DFT results

CH₃O-covered Si-terminated TaSi₂(101̄2) (1.53 nm² cell) was studied in RPBE//rev-vdW-DF2 (remark: not checked against measurements), where its adlayer energy of formation normalized per adsorbate, 0.7 adsorbates per nm², reference gases CH₄, H₂O and H₂ equals 0.55 eV, its adlayer energy of formation normalized per adsorbate, 2.6 adsorbates per nm², reference gases CH₄, H₂O and H₂ equals 0.67 eV, its adlayer energy of formation normalized per adsorbate, 3.9 adsorbates per nm², reference gases CH₄, H₂O and H₂ equals 0.69 eV, its adlayer energy of formation normalized per adsorbate, 5.2 adsorbates per nm², reference gases CH₄, H₂O and H₂ equals 0.68 eV and its adlayer energy of formation normalized per adsorbate, 6.5 adsorbates per nm², reference gases CH₄, H₂O and H₂ equals 0.77 eV.
Within rev-vdW-DF2, the (110) surface of ScSi [Cmcm] (outer planes as cut: Si/Si/Sc/Sc at depths of 0.0/0.6/1.6/2.7 Å, axes: 4.0 × 9.9 × 3.7 Å) (remark: not checked against measurements) is found to have a work function Φ of 5.05 eV.
The reaction O-H* + Ru(EtCp)2 → O-Ru(EtCp)* + EtCpH (Ru(EtCp)2 = bis(ethylcyclopentadienyl)ruthenium) on SiC (4H polytype, (0001) surface, one OH bound to each top Si) (0.98 nm² cell) was studied in r2SCAN+rVV10 (remark: this method missed its lab check on barriers; a higher saddle may lie on the way; crowded by its periodic images; on the hexagonally stacked one of this polytype's two terraces; the saddle covers only part of the step), where its activation barrier relative to the adsorbed state equals 2.78 eV and its apparent barrier (transition state vs. separated reactants) equals 1.98 eV.
P21/c monoclinic HfO₂ with cation-site Al (3.12%) and anion-site F (1.56%) (stress-free, one quasi-random Hf31AlO63F cell) was studied in LDA (remark: not checked against measurements), where its calculated energy gap (counting any defect levels) equals 3.94 eV.
One H2 molecule in amorphous AlN was studied in r2SCAN+rVV10 (remark: not checked against measurements; a learned potential made the glass; for the intact gas, which may also react with the glass; may be too low, as a cell with no path isn't counted), where its overall permeation barrier along the optimal minimum-energy path (MEP) through the glass, referenced to the isolated gas species (4-cell median) equals 4.16 eV, its E_top − E_gas for permeation, ZPE included (highest point of the easiest path through the glass above the free-gas level, 4-cell median) equals 4.41 eV, its median diffusion barrier over 4 cells (highest point on the lowest-barrier path through the glass, relative to the lowest-energy site) equals 3.77 eV and its activation energy for diffusion with ZPE correction (peak of the most favourable route through the glass, measured from the lowest-energy site, median across 4 cells) equals 3.88 eV.
Within r²SCAN, an O atom (bonded to 1 Ga and 3 Zn; 3.96 Å from the defect) at an O vacancy holding one H (charge -1; as H on metal; the missing O was bonded to 3 In and 1 Ga; nearest metals In at 1.6 Å, In at 1.8 Å, In at 2.2 Å, Zn at 3.5 Å and Ga at 3.6 Å) in amorphous-phase InGaZnO₄ (remark: not checked against measurements; a learned potential made the glass; metals trap two of the electrons, and in HSE06 such forms are almost never as stable as charge +1; without the cell's charged background, about 0.2 eV higher per unit of positive charge; with the core hole its sign may differ) is found to have an initial-state chemical shift of the O 1s binding energy from its mean in the defect-free film of 0.01 eV and a ΔE_B(O 1s, initial state) with respect to the same site in the defect-free cell of -0.07 eV.
gaseous AlMe(NMe2) (name: (dimethylamido)(methyl)aluminium) was studied in B2GP-PLYP-D3(BJ)//ωB97X-D3(BJ) (remark: not checked against measurements), where its vertical ionization energy equals 7.10 eV, its IP_ad equals 6.20 eV, its vertical electron affinity (VEA) equals 0.58 eV, its electron affinity (adiabatic) equals 0.91 eV and its first VDE of the corresponding monoanion equals 1.16 eV.
the reaction CCHCHCHCHC* → CCHCHCCHC* + H* on Ru(10-11) was studied in RPBE//rev-vdW-DF2 (remark: not checked against measurements), where its ΔE of reaction with adsorbates at infinite separation equals -0.46 eV.